DFT results

With r2SCAN meta-GGA, we obtain for KInB₂N₂ (P-3m1) a magnetic moment per atom of 0.00 μB per atom. With rev-vdW-DF2, we obtain for Li₂PtS₂ (Cmc2₁) a cell volume per atom of 16.3 Å³/atom. Calculations on the (0001) surface of Zr3Au2C2 (R-3m) with r2SCAN meta-GGA (remark: on (0001), next to Au) yield a ΔE‡_diss from H₂O(g) (r²SCAN) of 1.21 eV, a r2SCAN H₂O* dissociation barrier of 1.47 eV and an E_TS for H₂O dissociation in r2SCAN of 1.21 eV. With r2SCAN+rVV10, we obtain for ScAl7N8 (Cm) a bulk modulus K of 201 GPa. Calculations on Ra₃TeO₆ (P-1) with HSE06 hybrid DFT yield a cell volume per atom of 17.7 Å³/atom. With r2SCAN+rVV10, we obtain for Cs₂Na (P6₃/mmc) a density ρ of 1.78 g cm⁻³, a crystal binding energy relative to isolated atoms of 0.83 eV/atom and a DOS at the Fermi level of 0.657 per eV per atom. With r2SCAN+U, we obtain for MgVSi₂O₆ (P2₁/c) a rigidity modulus of 71 GPa and an E-modulus of 177 GPa. With r2SCAN+rVV10, we obtain for ordered K₀.₅Na₀.₅GaTi₂O₆ (P2₁/m) a cell volume per atom of 12.4 Å³/atom. Calculations on Ca₃Cu₄MgN₄ (P-4m2) with the study of doping limits (r2SCAN, against HSE06's band edges) yield a VBM-referenced Fermi energy at the hole-doping limit of 0.21 eV and an n-type Fermi-level limit below E_C of -0.75 eV. With r2SCAN meta-GGA, we obtain for Ba₅PbBi₆O₁₇F (P1) a ΔE_f of -1.92 eV/atom. Calculations on Li₃La(CN₂)₃ (R3c) with HSE06 hybrid DFT yield a theoretical band gap of 4.74 eV. With r2SCAN meta-GGA, we obtain for KVO3 (Pbcm) a magnetic moment per atom of 0.00 μB per atom.